DFT results

## Cd4ZnSe2S2Te (C2)
r²SCAN results
ΔH_mix relative to Cd4ZnS4Te (Imm2) and Cd4ZnSe4Te (Imm2): 2.513 meV/atom